Q: What does PET-OMat-S (machine-learned potential) give for AsBaBiO6Sr (R3)?
A: The elastic stiffness coefficient c44 is 22.25 GPa, the isotropic Poisson ratio (VRH) is 0.423, the polycrystalline longitudinal elastic wave velocity vl is 4.666 km/s, the transverse sound velocity vt of the polycrystalline aggregate is 1.706 km/s and the Debye temperature from elastic constants is 235.8 K.

Q: What does Stillinger-Weber (force field) give for Hg2SSe3Zn2 (R3m)?
A: The elastic stiffness coefficient c44 is 21.00 GPa, the isotropic Poisson ratio (VRH) is 0.332, the polycrystalline longitudinal elastic wave velocity vl is 3.765 km/s, the transverse sound velocity vt of the polycrystalline aggregate is 1.889 km/s and the Debye temperature from elastic constants is 217.1 K.

Q: What does MACE-MPA-0 (machine-learned potential) give for Ba3OSe4Si (R3m)?
A: The elastic stiffness coefficient c44 is 14.37 GPa, the frequency of the highest optical mode at Γ in the computed cell is 838.2 cm^-1, the isotropic Poisson ratio (VRH) is 0.302, the polycrystalline longitudinal elastic wave velocity vl is 3.426 km/s, the transverse sound velocity vt of the polycrystalline aggregate is 1.825 km/s and the Debye temperature from elastic constants is 192.2 K.

Task: estimate the PET-OMat-S (machine-learned potential) result for intermetallic Ti5WCu2 (I4/mmm).
Answer: elastic stiffness coefficient c44 63.06 GPa, isotropic Poisson ratio (VRH) 0.376, polycrystalline longitudinal elastic wave velocity vl 4.856 km/s, transverse sound velocity vt of the polycrystalline aggregate 2.168 km/s and Debye temperature from elastic constants 291.4 K

Task: estimate the PET-OMAD-S (machine-learned potential) result for intermetallic Ag2AuIn (P4/mmm).
Answer: elastic stiffness coefficient c44 24.90 GPa and isotropic Poisson ratio (VRH) 0.394

Q: What does SevenNet-l3i5 (machine-learned potential) give for the strontium calcium arsenide SrCa2As2 (P-3m1)?
A: The elastic stiffness coefficient c44 is 26.49 GPa, the isotropic Poisson ratio (VRH) is 0.291, the polycrystalline longitudinal elastic wave velocity vl is 4.237 km/s, the transverse sound velocity vt of the polycrystalline aggregate is 2.300 km/s and the Debye temperature from elastic constants is 242.7 K.

Q: What does PET-MAD-S 1.6 (machine-learned potential) give for intermetallic CaZn3Al4 (P4/mmm)?
A: The elastic stiffness coefficient c44 is 53.35 GPa, the isotropic Poisson ratio (VRH) is 0.241, the polycrystalline longitudinal elastic wave velocity vl is 5.736 km/s, the transverse sound velocity vt of the polycrystalline aggregate is 3.350 km/s and the Debye temperature from elastic constants is 419.4 K.

Task: estimate the MACE-MPA-0+D3(BJ) (machine-learned potential) result for Mg2S4SeZn3 (I-4m2).
Answer: elastic stiffness coefficient c44 27.30 GPa, isotropic Poisson ratio (VRH) 0.352, polycrystalline longitudinal elastic wave velocity vl 5.217 km/s, transverse sound velocity vt of the polycrystalline aggregate 2.493 km/s and Debye temperature from elastic constants 300.9 K

Task: estimate the PET-OMat-S (machine-learned potential) result for intermetallic V3Mn (P4/mmm).
Answer: elastic stiffness coefficient c44 53.50 GPa, isotropic Poisson ratio (VRH) 0.358, polycrystalline longitudinal elastic wave velocity vl 6.447 km/s, transverse sound velocity vt of the polycrystalline aggregate 3.032 km/s and Debye temperature from elastic constants 436.5 K

Task: estimate the SevenNet-l3i5 (machine-learned potential) result for the lanthanum lutetium oxide LaLuO3 (P-6m2).
Answer: elastic stiffness coefficient c44 25.09 GPa, isotropic Poisson ratio (VRH) 0.342, polycrystalline longitudinal elastic wave velocity vl 4.968 km/s, transverse sound velocity vt of the polycrystalline aggregate 2.434 km/s and Debye temperature from elastic constants 300.5 K

Task: estimate the PET-OMAD-S (machine-learned potential) result for the yttrium indium sulfide YInS2 (R-3m).
Answer: elastic stiffness coefficient c44 24.83 GPa, isotropic Poisson ratio (VRH) 0.268, polycrystalline longitudinal elastic wave velocity vl 4.277 km/s, transverse sound velocity vt of the polycrystalline aggregate 2.409 km/s and Debye temperature from elastic constants 274.5 K

Q: What does PET-OMat-S+D3(BJ) (machine-learned potential) give for Cs2F5MoO (I4mm)?
A: The elastic stiffness coefficient c44 is 4.43 GPa, the isotropic Poisson ratio (VRH) is 0.357, the polycrystalline longitudinal elastic wave velocity vl is 2.281 km/s, the transverse sound velocity vt of the polycrystalline aggregate is 1.074 km/s and the Debye temperature from elastic constants is 129.0 K.